First-principles data

amorphous In-Ga-Zn oxide (In:Ga:Zn = 1:3:6), O atom (bonded to 1 In, 1 Ga and 1 Zn; 2.73 Å from the defect) at interstitial H (charge +1; as a hydroxyl; nearest metals Ga at 2.4 Å, Zn at 2.4 Å, Ga at 2.6 Å, In at 2.9 Å and Ga at 3.1 Å) by r2SCAN (remark: not checked against measurements; a learned potential made the glass; without the cell's charged background, about 0.2 eV higher per unit of positive charge; with the core hole its sign may differ) => initial-state contribution to the O 1s binding energy shift from the average over O atoms in the defect-free film -0.26 eV, defect-induced initial-state shift in the O 1s binding energy of the same atom 0.08 eV
amorphous InGaZnO4 of low density (5.24 g/cm³), O atom (bonded to 3 Ga; 3.22 Å from the defect) at interstitial H (charge -1; as a hydroxyl; nearest metals In at 2.6 Å, Zn at 2.6 Å, Ga at 3.0 Å, Ga at 3.0 Å and Ga at 3.1 Å) by r2SCAN (remark: not checked against measurements; a learned potential made the glass; metals trap two of the electrons, and in HSE06 such forms are almost never as stable as charge +1; without the cell's charged background, about 0.2 eV higher per unit of positive charge; with the core hole its sign may differ) => initial-state contribution to the O 1s binding energy shift from the average over O atoms in the defect-free film -0.16 eV, defect-induced initial-state shift in the O 1s binding energy of the same atom -0.41 eV
amorphous ternary oxide containing gallium and zinc in a mole ratio of 5 to 1, O atom (bonded to 3 Ga; 2.81 Å from the defect) at an O vacancy holding one H (charge +1; as H on metal; the missing O was bonded to 3 Ga; nearest metals Ga at 1.8 Å, Ga at 2.0 Å, Ga at 2.0 Å, Zn at 3.2 Å and Ga at 3.4 Å) by r2SCAN (remark: not checked against measurements; a learned potential made the glass; includes a lasting rearrangement of the glass; without the cell's charged background, about 0.2 eV higher per unit of positive charge; with the core hole its sign may differ) => initial-state contribution to the O 1s binding energy shift from the average over O atoms in the defect-free film 0.18 eV, defect-induced initial-state shift in the O 1s binding energy of the same atom 0.39 eV
In-Ga-Zn oxide (amorphous, 5:1:6 metal atomic ratio), O atom (bonded to 4 Zn; 3.49 Å from the defect) at an O vacancy (charge +2; the missing O was bonded to 2 In and 2 Zn; nearest metals Zn at 2.0 Å, Zn at 2.4 Å, In at 2.4 Å, In at 2.7 Å and Zn at 3.0 Å) by r2SCAN (remark: not checked against measurements; a learned potential made the glass; without the cell's charged background, about 0.2 eV higher per unit of positive charge; with the core hole its sign may differ) => initial-state contribution to the O 1s binding energy shift from the average over O atoms in the defect-free film 0.15 eV, defect-induced initial-state shift in the O 1s binding energy of the same atom 0.25 eV
amorphous Ga-Zn oxide (Ga:Zn = 1:2), O atom (bonded to 1 Ga and 3 Zn; 3.19 Å from the defect) at an O vacancy holding one H (charge -1; as H on metal; the missing O was bonded to 2 Ga and 1 Zn; nearest metals Zn at 1.6 Å, Ga at 1.8 Å, Zn at 3.0 Å, Ga at 3.2 Å and Zn at 3.3 Å) by r2SCAN (remark: not checked against measurements; a learned potential made the glass; metals trap two of the electrons, and in HSE06 such forms are almost never as stable as charge +1; without the cell's charged background, about 0.2 eV higher per unit of positive charge; with the core hole its sign may differ) => initial-state contribution to the O 1s binding energy shift from the average over O atoms in the defect-free film 0.06 eV, defect-induced initial-state shift in the O 1s binding energy of the same atom -0.48 eV
In-Ga-Zn oxide (amorphous, 2:3:1 metal atomic ratio), O atom (bonded to 3 In and 1 Zn; 3.15 Å from the defect) at an O vacancy (charge 0; the missing O was bonded to 2 In, 1 Ga and 1 Zn; nearest metals Ga at 1.6 Å, In at 1.7 Å, Zn at 2.1 Å, In at 2.5 Å and In at 3.5 Å) by r2SCAN (remark: not checked against measurements; a learned potential made the glass; with the core hole its sign may differ) => initial-state contribution to the O 1s binding energy shift from the average over O atoms in the defect-free film -0.24 eV, defect-induced initial-state shift in the O 1s binding energy of the same atom -0.03 eV
In-Ga-Zn oxide (amorphous, 2:2:1 metal atomic ratio), O atom (bonded to 1 In and 2 Zn; 3.67 Å from the defect) at interstitial H (charge +1; as a hydroxyl; nearest metals Ga at 2.4 Å, Ga at 2.4 Å, In at 2.9 Å, In at 3.1 Å and Ga at 3.1 Å) by r2SCAN (remark: not checked against measurements; a learned potential made the glass; without the cell's charged background, about 0.2 eV higher per unit of positive charge; with the core hole its sign may differ) => initial-state contribution to the O 1s binding energy shift from the average over O atoms in the defect-free film -0.37 eV, defect-induced initial-state shift in the O 1s binding energy of the same atom 0.35 eV
In-Ga-Zn oxide (amorphous, 4:1:1 metal atomic ratio), O atom (bonded to 2 In and 1 Ga; 2.82 Å from the defect) at an O vacancy (charge 0; the missing O was bonded to 1 In and 2 Ga; nearest metals Ga at 1.4 Å, In at 1.9 Å, Ga at 2.0 Å, In at 3.5 Å and In at 3.6 Å) by r2SCAN (remark: not checked against measurements; a learned potential made the glass; with the core hole its sign may differ) => initial-state contribution to the O 1s binding energy shift from the average over O atoms in the defect-free film -0.14 eV, defect-induced initial-state shift in the O 1s binding energy of the same atom 0.30 eV